| Compound | Case | Functional | Remark | QCC C_Q for In-115 [MHz] | EFG asymmetry parameter η |
|---|---|---|---|---|---|
| low-density amorphous structure of InGaZnO₄ at 4.75 grams per cubic centimetre | In atom (bonded to 5 O at 2.10 to 2.52 Å), no defects, quench #1 | r²SCAN | such values missed their lab check, which had only other elements; a learned potential made the glass; the sign means little, as η is near 1 | -127 | 0.92 |